Simulation summary

Crystal; Space group; Case; Theory; Remark; Result
cyclo[CCH(O)CH2CH2CCHCH2CH]* → cyclo[CCH(O)CH2CH2CCHCHCH]* + H* on Rh(211); -; -; r²SCAN+rVV10//rev-vdW-DF2; "the same calculation in rev-vdW-DF2 missed its lab check; the slab's lower magnetic state isn't used"; activation barrier from the adsorbed reactant 0.45 eV
proton dissociation step [La(HO2)(H2O)7]^2+ <=> [La(HO2)(OH)(H2O)6]^+ + H^+ in water; -; ligand, in any protonation state: peroxide; r²SCAN-D4/SMD//B3LYP-D4 with 12 explicit outer waters; "the same calculation in ωB97M-V/SMD missed its lab check; the method's mean absolute error on like measurements is 2.6 log units"; pKa at 25 °C 6.9
rhombohedral Al2O3; R-3c; corundum-type, under pure shear stress along [0-111] on (01-12); PBEsol; -; "true shear stress (at 18.8% shear strain) 29.5 GPa; true shear stress (at 19.2% shear strain) 29.3 GPa; true shear stress (at 20.1% shear strain) 28.6 GPa; true shear stress (at 21% shear strain) 15.8 GPa"
Zn/Zr co-substituted wurtzite Al0.75Sc0.25N with cation-site fractions of 8.33% Zn and 8.33% Zr; -; zero stress, one Al28Sc12Zr4Zn4N48 special quasirandom structure (SQS); LDA; the same calculation in r2SCAN+rVV10 missed its lab check; "optical permittivity perpendicular to c 5.73; optical permittivity along c 6.08"
gaseous (cyclopentadienyl)indium (InCp); -; In atom (bonded to 5 C), isolated gas-phase molecule; r²SCAN ΔSCF on r²SCAN+rVV10 geometries; "its lab check passed, but lacked some of these elements; its calibration, in a metal, may not carry over"; core-level In 3d5/2 binding energy (from the vacuum level, calibrated to one measured line) 450.65 eV
first activated complex in the rupture of the Si-N bond of the SiCN model cluster Si(OH)3-NHSi(CH3)3 by the F⁻ anion in aqueous medium; -; "3 further explicit waters, etchant at 1 mol/L, associative path; at this point: Si-F forms"; ωB97M-V/SMD//B3LYP-D4; -; "Si-N Wiberg bond order (bond to the leaving group) 0.73; intrinsic atomic orbital charge on the central Si 1.85 e; intrinsic atomic orbital charge on the leaving N -1.16 e; Si-F Wiberg bond order (forming bond) 0.24"
amorphous oxide of Ga and Zn in the atomic ratio 1:5; -; O atom (bonded to 1 Ga and 3 Zn at 1.83 to 2.18 Å), quenched structure 1, no defects; r2SCAN; "such values missed their lab check; a learned potential made the glass"; "quadrupole coupling C_Q of ¹⁷O -2.95 MHz; field-gradient asymmetry η 0.34"
gas-phase dissociative electron attachment e⁻ + AlMe2(NEt2) → AlMe(NEt2) + CH3⁻; -; -; ωB97M-V//ωB97X-D3(BJ); not checked against measurements; thermochemical threshold energy at 0 K 3.65 eV
hydroxylated monoclinic HfO2(-111), with 2.3 terminal OH and 2.3 bridging OH per nm²; -; band of the Hf-O stretch of OH bonded to Hf (one mode per cell) at the reacting site before the step O-H* + Hf(OMe)4 → O-Hf(OMe)3* + MeOH, 1.3 nm² cell; r²SCAN+rVV10; "such values missed their lab check in r2SCAN+rVV10; less sure, as it couples to atoms that were held"; harmonic wavenumber 540 cm-1
InGaZnO4 in the amorphous state; -; "O atom (bonded to 1 In and 2 Ga; 2.57 Å from the defect) at interstitial H (charge -1; as H on metal; nearest metals Zn at 1.7 Å, Ga at 1.9 Å, In at 3.0 Å, In at 3.3 Å and Zn at 3.4 Å)"; r2SCAN; "such values missed their lab check; a learned potential made the glass; usually not the lowest form at this charge"; "quadrupole coupling C_Q of ¹⁷O 5.75 MHz; field-gradient asymmetry η 0.49"
pre-reaction complex for MoO2Br2 + Si(NH2)4 → MoO(OSi(NH2)3)(NH2)Br2 in the gas phase; -; "singlet; second reactant: a molecular model of an amino group; surface modeled: silicon nitride"; ωB97X-D3(BJ); -; "entropy at 298 K and 1 bar relative to the separated reactants -186.9 J/(mol K); Mo-N distance (additional bond between the two reactants) 2.39 Å; Mo-N Mayer bond order (additional bond between the two reactants) 0.34; total Hirshfeld charge on the first reactant's atoms -0.29 e"
polar o-HfO2 with 3.12% of the cations replaced by Mg and 1.56% of the O sites left vacant as compensation; -; Hf31MgO63 SQS supercell, one configuration, matched to the polar phase's (001) plane at -2% biaxial strain, own lowest-energy orientation; r2SCAN; not checked against measurements; energy relative to the polar Pca21 film -24.4 meV per formula unit
decomposition of chemisorbed or physisorbed AlFI2 to surface-bound AlI2 and F on Al/Co-terminated CoAl(110); -; -; RPBE//rev-vdW-DF2; "an adsorbate has partly split; the barrier may be too low, as DFT didn't follow the whole path"; activation barrier from the adsorbed reactant 1.88 eV
Ru; P63/mmc; free-standing 1.17 nm thick (10-10) film, 10 atomic layers, both faces Ru-terminated and cut 0.78 Å above the next layer, with 8.7 O atoms/nm² adsorbed in an ordered layer on the top face, 300 K, current along [0001]; RPBE on rescaled r²SCAN geometries; "not checked against measurements; functionals differ widely on its moments"; "ballistic conductance per width (Fermi level shifted by -0.2 eV) 12.4 G₀/nm; ballistic conductance per width (Fermi level shifted by -0.1 eV) 13.7 G₀/nm; ballistic conductance per width (Fermi level shifted by +0.1 eV) 12.2 G₀/nm; ballistic conductance per width (Fermi level shifted by +0.2 eV) 12.7 G₀/nm"
an isolated pair of neutral P and I atoms; -; lowest electronic state found, classical scattering by the repulsive part of the potential, by centre-of-mass energy; scalar-relativistic MP2; not checked against measurements; "momentum-transfer cross section (at 100 eV) 4.53 Å²; momentum-transfer cross section (at 300 eV) 2.63 Å²; momentum-transfer cross section (at 1000 eV) 1.33 Å²"
Si4O5N2 in the amorphous state; -; reaction Si-N + H2O → Si-OH + H-N of one molecule with one Si-N bond, one site chosen for a low TS energy: bond length 1.75 Å, Si under attack bound to 2 O and 2 N, departing N bound to 3 Si at 115° and 129° from the bond; r²SCAN on r²SCAN+rVV10 geometries; "not checked against measurements; a learned potential made the glass"; energy of the molecule beside the bond before it reacts (relative to the free gas and the empty glass) -0.43 eV